Compound; System; Functional; Remark; TS bond length of the Ti–N bond that is cleaved [Å]; Minimum possible magnitude of the imaginary frequency at the saddle point [cm-1]
Cu(111) clean surface; reaction Ti(NMe2)4 → Ti(NMe2)3* + NMe2* (dissociative adsorption), 0.88 nm² cell; r2SCAN+rVV10; crowded by its periodic images; 3.20; 137